DFT results

[SevenNet-l3i5 (machine-learned potential)] L10 NiCo(110) in No. 123, 10.3 Å thick film: γ_surf = 2.54 J/m²
[DFT (r2SCAN)] hexagonal Al2NiPtTi2(11-20) in No. 187, 6.5 Å thick film: density of states N(E) averaged over approximately EF ± 0.2 eV = 1.112 states/eV per atom
[HSE12s] tetragonal Fe2Sc3Mg(101) in No. 123, 11.9 Å thick film: total magnetic moment per atom = 0.67 Bohr magnetons per atom
[DFT (LDA)] trigonal HfLi2Br6 in No. 162, sheet, 1 ML: E_vac − E_VBM = 7.45 eV
[DFT-PBEsol] trigonal RhCuF6 in No. 163: E_f = -1.51 eV atom⁻¹
[MACE-MPA-0 (machine-learned potential)] rhombohedral Ga3AlCa2B4O14 in No. 146: E_f = -2.65 eV atom⁻¹
[hybrid DFT (HSE06)] BaSr8Ca4 in I4/m, (100) surface, 22.1 Å film: density of states N(E) averaged over approximately EF ± 0.2 eV = 1.093 states/eV per atom
[DFT (r2SCAN)] orthorhombic CuMoO4 (copper(II) molybdate) in No. 63, (110) surface plane, 14.4 Å thick film: calculated band gap Eg = 0.47 eV